Compound  Symmetry  System  Theory  Remark  Highest-frequency Γ mode without LO–TO splitting [1/cm]
TiMoAlC  P-3m1  at 2 GPa  PET-OMat-S (machine-learned potential)  without LO-TO splitting  662